## orthorhombic BaMgS₂(0 0 1) [Pnma, No. 62]
r2SCAN+rVV10 results
surface energy per unit area: 0.70 J m-2

## orthorhombic CdCr₃S₄(0 1 0) [Pmn2₁, No. 31]
r2SCAN meta-GGA results
surface energy per unit area: 0.26 J m-2

## tetragonal HgBeTe₂(1 0 3) [I-42d, No. 122]
r2SCAN+rVV10 results
surface energy per unit area: 0.51 J m-2

## triclinic Gd₂Cr₃S₁₂(0 0 1) [P-1, No. 2]
r2SCAN meta-GGA results
surface energy per unit area: 0.18 J m-2

## Co3Se4 [P-31m], (2-1-11) surface
r2SCAN meta-GGA results
surface energy per unit area: 0.75 J m-2

## monoclinic lithium tetrabromogallate (LiGaBr₄) [P2₁/c, No. 14], (1 3 -3)-oriented surface
r2SCAN+rVV10 results
surface energy per unit area: 0.15 J m-2

## Cd3Cr8GeS16 [P-4m2], (110) surface
r2SCAN meta-GGA results
surface energy per unit area: 0.78 J m-2

## tetragonal CuMn₂WN₄(1 1 2) [I-4, No. 82]
r2SCAN meta-GGA results
surface energy per unit area: 1.31 J m-2

## triclinic Ag₂Co(SO₄)F₃(1 -1 0) [P1, No. 1]
r2SCAN meta-GGA results
surface energy per unit area: 0.32 J m-2

## tetragonal NbWO₄(3 1 0) [I4₁md, No. 109]
r2SCAN meta-GGA results
surface energy per unit area: 1.61 J m-2

## monoclinic Li₃WO₄(OH) [Cc, No. 9], (0 2 1)-oriented surface
r2SCAN meta-GGA results
surface energy per unit area: 0.62 J m-2

## rhombohedral rubidium metaphosphate (RbPO₃) [R3m, No. 160], (12-32)-oriented surface
r2SCAN meta-GGA results
surface energy per unit area: 0.21 J m-2